{"formula": "CaS(100) (Fm-3m)/Sr2ZnN2(001) (I4/mmm) interface", "xc": "r2SCAN+rVV10", "separation work [J/m^2]": 1.27, "shortest interatomic distance across the interface [Å]": 2.66, "interface dipole potential step ΔV [eV]": 2.66}
{"formula": "MgCl2(0001) (P-3m1)/Rb2PtCl6(111) (Fm-3m) interface", "xc": "r2SCAN+rVV10", "separation work [J/m^2]": 0.206, "shortest interatomic distance across the interface [Å]": 3.63, "interface dipole potential step ΔV [eV]": -0.0854}
{"formula": "Pt(111) (Fm-3m)/Ag3Sn(100) (Pmmn) interface", "xc": "r2SCAN+rVV10", "separation work [J/m^2]": 2.99, "shortest interatomic distance across the interface [Å]": 2.62, "contact potential difference Φ(Pt) − Φ(Ag3Sn) [eV]": 1.32}
{"formula": "Pt(110) (Fm-3m)/FeNi3(110) (Pm-3m) interface, lattice match 2", "xc": "r2SCAN+rVV10", "separation work [J/m^2]": 4.49, "shortest interatomic distance across the interface [Å]": 2.51, "contact potential difference Φ(Pt) − Φ(FeNi3) [eV]": 1.33}
{"formula": "MnAs(10-10) (P6_3/mmc)/Sb2S3(100) (Pnma) interface", "xc": "r2SCAN+rVV10", "remark": "this method failed a lab check: work of separation", "separation work [J/m^2]": 0.479}
{"formula": "Fm-3m InTe(111) on F-43m GaP(110)", "xc": "r2SCAN+rVV10", "remark": "this method failed a lab check: work of separation", "separation work [J/m^2]": 0.792}
{"formula": "YRh2(100) (Fd-3m)/ZnS(100) (F-43m) interface, lattice match 2", "xc": "r2SCAN+rVV10", "remark": "this method failed a lab check: work of separation", "separation work [J/m^2]": 2.95}
{"formula": "ZrI2 homobilayer", "xc": "r2SCAN+rVV10", "interfacial work of separation [J/m^2]": 0.240, "in-plane interlayer spring constant per unit area (k_∥) [GPa/nm]": 8.36, "gap between the layers' outermost nuclei [Å]": 3.11}
{"formula": "Ir(110) (Fm-3m)/W2B(101) (I4/mcm) interface, lattice match 2", "xc": "r2SCAN+rVV10", "separation work [J/m^2]": 7.38, "shortest interatomic distance across the interface [Å]": 2.09, "contact potential difference Φ(Ir) − Φ(W2B) [eV]": 0.580}
{"formula": "TeO2(101) (P4_12_12)/MgSb2O6(001) (P4_2/mnm) interface, lattice match 3", "xc": "r2SCAN+rVV10", "separation work [J/m^2]": 1.23, "shortest interatomic distance across the interface [Å]": 2.04, "interface dipole potential step ΔV [eV]": -1.08}
{"formula": "ZrO2(110) (Fm-3m)/GdTaO4(001) (P2/c) interface", "xc": "r2SCAN+rVV10", "separation work [J/m^2]": 1.98, "shortest interatomic distance across the interface [Å]": 1.92, "interface dipole potential step ΔV [eV]": -1.07}
{"formula": "WC(10-10) (P-6m2)/NbN(100) (Fm-3m) interface", "xc": "r2SCAN+rVV10", "separation work [J/m^2]": 3.74, "shortest interatomic distance across the interface [Å]": 2.01, "contact potential difference Φ(WC) − Φ(NbN) [eV]": 2.47}
{"formula": "Ga2O3(01-12) (R-3c)/SnNb2O6(100) (C2/c) interface", "xc": "r2SCAN+rVV10", "separation work [J/m^2]": 0.889, "shortest interatomic distance across the interface [Å]": 2.18, "interface dipole potential step ΔV [eV]": 0.419}
{"formula": "PbSe(100) (Fm-3m)/LaN(100) (Fm-3m) interface", "xc": "r2SCAN+rVV10", "separation work [J/m^2]": 0.697, "shortest interatomic distance across the interface [Å]": 2.65, "interface dipole potential step ΔV [eV]": 1.26}
{"formula": "CaI2(0001) (P-3m1)/K2HgO2(001) (I4/mmm) interface", "xc": "r2SCAN+rVV10", "separation work [J/m^2]": 0.180, "shortest interatomic distance across the interface [Å]": 3.57, "interface dipole potential step ΔV [eV]": 0.288}
{"formula": "Pd(111) (Fm-3m)/V3Sb(110) (Pm-3n) interface, lattice match 2", "xc": "r2SCAN+rVV10", "separation work [J/m^2]": 5.46, "shortest interatomic distance across the interface [Å]": 2.45, "contact potential difference Φ(Pd) − Φ(V3Sb) [eV]": 1.43}